PBEsol run on Ga5AlP6 (P3m1), shear strain of +4.5% between the [0001] and [1-100] directions finished: ⟨d_NN⟩ = 2.349 Å, shortest Al–neighbor distance in the first coordination shell = 2.352 Å, distance from Al to its farthest first-shell neighbor = 2.374 Å
PBE run on MnWF6 (R-3), +1.6% biaxial strain parallel to (0001), zero out-of-plane strain finished: ⟨d_NN⟩ = 2.005 Å, shortest F–neighbor distance in the first coordination shell = 1.988 Å, distance from F to its farthest first-shell neighbor = 2.125 Å
PBEsol run on In3Al3N4P2 (Cm), lattice parameters set to Ga3Al3N4P2 values finished: ⟨d_NN⟩ = 1.979 Å, mean distance between the In site and its first-shell neighbors = 2.202 Å
PBEsol run on monoclinic GaAlO3, shear strain of +5.4% between the [010] and [001] directions finished: ⟨d_NN⟩ = 1.804 Å, shortest Ga–neighbor distance in the first coordination shell = 1.915 Å, distance from Ga to its farthest first-shell neighbor = 2.153 Å
PBEsol run on BaSrHf2O6 (P4/mmm), +2.4% uniaxial strain along [001], other dimensions held finished: ⟨d_NN⟩ = 2.243 Å, shortest Hf–neighbor distance in the first coordination shell = 2.063 Å, distance from Hf to its farthest first-shell neighbor = 2.144 Å
PBEsol run on Nd2MnO4 (Fmmm), lattice parameters set to Nd2CoO4 values finished: ⟨d_NN⟩ = 2.053 Å, mean distance between the manganese site and the 4 closest atoms = 1.854 Å
PBEsol run on Si2GeSn (P-6m2), +2.4% biaxial strain parallel to (0001), zero out-of-plane strain finished: ⟨d_NN⟩ = 2.487 Å, shortest Si–neighbor distance in the first coordination shell = 2.397 Å, distance from Si to its farthest first-shell neighbor = 2.611 Å
PBEsol run on ZrMoTe4, atomically thin sheet finished: ⟨d_NN⟩ = 2.772 Å, thickness t measured between outermost atomic centres = 4.000 Å, length of lattice vector a = 3.355 Å, cell length b = 6.468 Å, mean distance between the zirconium site and the 6 closest atoms = 2.874 Å
PBE run on YHf2Nb (Pmm2), lattice parameters set to ScHf2Nb values finished: ⟨d_NN⟩ = 3.018 Å, mean distance between the yttrium site and the 12 closest atoms = 3.145 Å
PBE run on WSSe, sheet, +0.8% biaxial strain in its plane finished: ⟨d_NN⟩ = 2.471 Å, thickness t measured between outermost atomic centres = 3.235 Å, shortest Se–neighbor distance in the first coordination shell = 2.547 Å, distance from Se to its farthest first-shell neighbor = 2.547 Å
PBEsol run on Nb8C3N5 (Amm2), +2.25% uniaxial deformation along [010], cell otherwise fixed finished: ⟨d_NN⟩ = 2.239 Å, shortest Nb–neighbor distance in the first coordination shell = 2.235 Å, distance from Nb to its farthest first-shell neighbor = 2.278 Å
PBEsol run on La2Ni2In (P4/mbm), +3.38% shear strain between [100] and [001] finished: ⟨d_NN⟩ = 2.770 Å, shortest Ni–neighbor distance in the first coordination shell = 2.575 Å, distance from Ni to its farthest first-shell neighbor = 3.017 Å
PBEsol run on MgFeO3 (R-3), +2% uniaxial deformation along [0001], cell otherwise fixed finished: ⟨d_NN⟩ = 1.905 Å, shortest Fe–neighbor distance in the first coordination shell = 1.877 Å, distance from Fe to its farthest first-shell neighbor = 1.881 Å
PBEsol run on Ba2HfZrO6 (P4/mmm), lattice parameters set to Pb2HfZrO6 values finished: ⟨d_NN⟩ = 2.235 Å, mean distance between the barium site and the 12 closest atoms = 2.920 Å
PBEsol run on AlCu (P-6m2), on the lattice of CoCu finished: ⟨d_NN⟩ = 2.467 Å, mean distance between the aluminum site and the 12 closest atoms = 2.498 Å
PBEsol run on Ag5In3Sb4 (Pmm2), shear strain of +3.6% between the [001] and [010] directions finished: ⟨d_NN⟩ = 2.929 Å, shortest Sb–neighbor distance in the first coordination shell = 2.898 Å, distance from Sb to its farthest first-shell neighbor = 3.443 Å